{"formula": "LuVO4(110) [I41/amd]/SnO2(100) [P42/mnm] junction, fit 2", "xc": "r2SCAN+rVV10", "work of interfacial separation [J m-2]": 2.18, "shortest interatomic distance across the interface [Å]": 1.91, "potential step due to the interface dipole [eV]": -0.857}
{"formula": "CdBr2(0001) [P63mc] [4H polytype]/La2O2S(0001) [P-3m1] junction, fit 2", "xc": "r2SCAN+rVV10", "work of interfacial separation [J m-2]": 0.250, "shortest interatomic distance across the interface [Å]": 3.13, "potential step due to the interface dipole [eV]": 0.0160}
{"formula": "BeTe(100) [F-43m]/ZnTe(110) [F-43m] junction", "xc": "r2SCAN+rVV10", "work of interfacial separation [J m-2]": 0.300, "shortest interatomic distance across the interface [Å]": 2.37, "potential step due to the interface dipole [eV]": 1.02}
{"formula": "TaOs4Al3", "sg": "#51", "xc": "DFT-r2SCAN", "bulk modulus [GPa]": 263}